gas-phase dissociative ionization e⁻ + Te(NH2)(OtBu) → Te(NH2)⁺ + OtBu + 2 e⁻ | B2GP-PLYP-D3(BJ)//ωB97X-D3(BJ) (remark: not checked against measurements; a ground state's spin is unsure) | thermochemical threshold at 0 K 10.52 eV
Ge(100)-(2×1), with one SH and one H on each dimer, and every SH on the same side of the row, Hf atom (in C6H18HfN3; bonded to 3 N, and to S of the surface) of the adsorbed product of the step S-H* + Hf(NMe2)4 → S-Hf(NMe2)3* + HNMe2, coverage 0.78 per nm² | r²SCAN ΔSCF on r²SCAN+rVV10 geometries (remark: its lab check passed, but had no case like this; its calibration, in a metal, may not carry over; the product may have lower forms; less sure for a transition metal in a compound) | Hf 4f7/2 binding energy (referenced to the vacuum level of the adsorbate-free surface, calibrated to one measured line) 20.20 eV
Al(C$_{2}$H$_{5}$)$_{3}$_ad on the RhAl(110) facet terminated by both Al and Rh and already bearing C$_{2}$H$_{5}$ at a surface density of 4.0 nm⁻², cell cross-section 1.01 nm^2 | RPBE//rev-vdW-DF2 (remark: the same calculation in rev-vdW-DF2 missed its lab check on clean surfaces; it may split as it lands) | ΔE$_{ads}$ (negative for stable adsorption) 1.48 eV | change in adsorbate binding energy from the clean surface (positive = weakened, negative = strengthened) 1.64 eV
a single Al adatom on monolayer 1T-HfS2 | DFT-PBEsol (remark: the same calculation in r2SCAN+rVV10 missed its lab check on metal adatoms) | E$_{b}$ of the adatom relative to the free atom (negative = bound) -2.856 eV
F-43m GaAs host with calcium incorporated at 3.12% of the gallium lattice positions (6.9×10²⁰ cm⁻³), periodic dopants in the neutral charge state, lattice vectors of the r2SCAN-relaxed undoped host, spin-orbit effects omitted | TASK on r²SCAN geometries (remark: the same calculation in HSE06 missed its lab check) | energy upshift ΔE of the fundamental absorption edge 0.322 eV
diamond (C), substitutional W atom (WC), charge 0, spin 1, about Td symmetry, nucleus: C with 4 C at 1.52 to 1.54 Å, 5.07 Å from the atom with the most spin, mean of 12 alike | DD-PBE0 on HSE06 geometries | isotropic HFCC for ¹³C 1.10 MHz | ¹³C anisotropic hyperfine parameter b (A∥ = a + 2b) 0.14 MHz | spin density integrated over the atom's Voronoi cell 0.001 electrons
zinc-blende SiGe (F-43m), Sb on Si's site next to Sn on Ge's site, an ordered alloy, charge +1 | DFT-r2SCAN (remark: such values missed their lab check; one k-point can split like atoms by about 0.3 eV) | initial-state E$_{B}$(defective) − E$_{B}$(pristine) for Si 2p, averaged over 3 atoms 3.2 Å from the defect center 0.14 eV | initial-state E$_{B}$(defective) − E$_{B}$(pristine) for Ge 2p, averaged over 3 atoms 3.3 Å from the defect center 0.55 eV | Ge 2p binding energy shift relative to defect-free bulk in the initial-state approximation (single atom 4.1 Å from the defect centre) 0.24 eV | initial-state E$_{B}$(defective) − E$_{B}$(pristine) for Si 2p, averaged over 5 atoms 4.2 Å from the defect center 0.30 eV | initial-state E$_{B}$(defective) − E$_{B}$(pristine) for Ge 2p, averaged over 3 atoms 5.0 Å from the defect center 0.18 eV | initial-state E$_{B}$(defective) − E$_{B}$(pristine) for Si 2p, averaged over 3 atoms 5.1 Å from the defect center 0.26 eV
Si-C bond oxidation of Si(OH)F$_{2}$-CH$_{2}$SiH$_{3}$ (cluster model for SiC or SiCO) by aqueous peroxyacetic acid, 3 additional explicit water molecules, 1 M etchant, stepwise oxidation | LC-ωPBE-D3(BJ)/SMD//B3LYP-D4 (remark: this method missed its lab check) | Δ‡G at 25 °C (greatest increase from the reactants or any preceding local minimum) 147.0 kJ mol⁻¹ | log10(k$_{Eyring}$/s⁻¹) per bond at 25 °C with 1 mol/L etchant -13.0